K2AgIrCl6 (space group P-3m1), +1% uniaxial strain along [1-100], other dimensions held by DFT-HSE06 => minimum optical phonon frequency ω_min at the Γ point (imaginary modes negative) -38.86 cm⁻¹
SrCd2P2 (space group P-3m1, trigonal), on the lattice of CaCd2P2 by DFT-PBEsol => minimum optical phonon frequency ω_min at the Γ point (imaginary modes negative) 79.50 cm⁻¹
TaZrCrRu (space group P4mm) by DFT-PBEsol => minimum optical phonon frequency ω_min at the Γ point (imaginary modes negative) 107.0 cm⁻¹
TaSn2S2Se4 (space group P3m1, trigonal) by r2SCAN+rVV10 => minimum optical phonon frequency ω_min at the Γ point (imaginary modes negative) 19.03 cm⁻¹
Y3Au2In (space group P4/mmm, tetragonal), +2% biaxial strain in the (100) plane, other dimensions held by PET-OMat-S (machine-learned potential) => minimum optical phonon frequency ω_min at the Γ point (imaginary modes negative) 38.06 cm⁻¹
BaCa3Te4 (space group P4/mmm, tetragonal) by DFT-r2SCAN => minimum optical phonon frequency ω_min at the Γ point (imaginary modes negative) 36.02 cm⁻¹
wurtzite cadmium telluride, +3% biaxial strain in the (11-20) plane by DFT-HSE06 => minimum optical phonon frequency ω_min at the Γ point (imaginary modes negative) 32.91 cm⁻¹
Sn7Ge4Si (space group P3m1, trigonal) by GFN1-xTB (tight binding) => minimum optical phonon frequency ω_min at the Γ point (imaginary modes negative) 19.16 cm⁻¹
SrMoF6 (space group P312, trigonal) by DFT-HSE06 (remark: doubtful: two programs disagree under PBEsol) => minimum optical phonon frequency ω_min at the Γ point (imaginary modes negative) 61.89 cm⁻¹
BaSiO3 (barium metasilicate) (space group Pm-3m, cubic), on the lattice of SrSiO3 by B3PW91 => minimum optical phonon frequency ω_min at the Γ point (imaginary modes negative) 303.2 cm⁻¹
In4Al3P6Sb (space group Cm, monoclinic), +3% shear strain between [001] and [010] by DFT-PBEsol => minimum optical phonon frequency ω_min at the Γ point (imaginary modes negative) 50.56 cm⁻¹
Sr3Ag2Mg2P4 (space group P-3m1) by DFT-PBEsol => minimum optical phonon frequency ω_min at the Γ point (imaginary modes negative) 57.06 cm⁻¹